We ran HSE06 on NbPd2 [Immm, no. 71] (under 12 GPa pressure) and found that its computed band gap is 0.00 eV.